Simulation summary

## Hf₃SiO₈ [P2/m]
GGA-PBEsol results
lattice constant a: 4.649 Å
lattice constant b: 3.117 Å
lattice constant c: 9.368 Å
density: 8.461 g/cm³
mean distance to the nearest neighbour: 1.949 Å
β of the conventional cell: 91.45 °

## Ga8As7P [P3m1], -2.4% biaxial strain in the (0001) plane
GGA-PBEsol results
lattice constant a: 3.874 Å
lattice constant c: 26.41 Å
density: 5.385 g/cm³
mean distance to the nearest neighbour: 2.395 Å
shortest distance from Ga to its first shell of neighbours: 2.362 Å
longest distance from Ga to its first shell of neighbours: 2.452 Å

## TaSiC₂ [R3m]
GGA-PBE results
lattice constant a: 3.210 Å
lattice constant c: 16.68 Å
density: 7.796 g/cm³
mean distance to the nearest neighbour: 1.969 Å

## BiSbTe₃ [P3m1], uniaxial strain ∥ [11-20]: +3%
r²SCAN+D3(BJ) results
lattice constant a: 4.346 Å
lattice constant c: 30.69 Å
density: 6.954 g/cm³
mean distance to the nearest neighbour: 3.062 Å
shortest distance from Sb to its first shell of neighbours: 3.002 Å
longest distance from Sb to its first shell of neighbours: 3.188 Å

## NbW₃S₄Se₄ [Pm], uniaxial strain ∥ [010]: -0.75%
r²SCAN+D3(BJ) results
lattice constant a: 5.673 Å
lattice constant b: 3.251 Å
lattice constant c: 12.67 Å
density: 7.735 g/cm³
mean distance to the nearest neighbour: 2.450 Å
shortest distance from Nb to its first shell of neighbours: 2.429 Å

## PbBr₂ (lead bromide) [Cmce], -1% biaxial strain parallel to (001)
rev-vdW-DF2 results
lattice constant a: 4.416 Å
lattice constant b: 7.466 Å
lattice constant c: 13.12 Å
density: 5.634 g/cm³
mean distance to the nearest neighbour: 3.045 Å
shortest distance from Pb to its first shell of neighbours: 3.045 Å
experiment: unstrained PbBr2 (Pnma): density = 6.66 g/cm³

## WMoIrO₉ [P4mm], at a pressure of 3 GPa
GGA-PBEsol results
lattice constant a: 3.756 Å
lattice constant c: 11.26 Å
density: 6.438 g/cm³
mean distance to the nearest neighbour: 1.874 Å
shortest distance from O to its first shell of neighbours: 1.865 Å
longest distance from O to its first shell of neighbours: 1.895 Å

## InGaSe₂ [P3m1]
rev-vdW-DF2 results
lattice constant a: 3.914 Å
lattice constant c: 32.95 Å
density: 5.203 g/cm³
mean distance to the nearest neighbour: 2.566 Å
shortest distance from Ga to another atom: 2.455 Å